Simulation summary

1. Al6N5P in Cm: r²SCAN+D3(BJ) electron effective mass m* 0.30 m0